- InSbSSe2 (P3m1): DFT (LDA) cell volume per atom 24.3 Å³/atom
- Mg2Pb2SnS5 (R3m), at 3 GPa: DFT-r2SCAN cell volume per atom 21.7 Å³/atom
- BiHgCsF6 (P312): HISS cell volume per atom 23.4 Å³/atom
- SnSi2Ge2 (Cm): DFT-PBEsol cell volume per atom 23.6 Å³/atom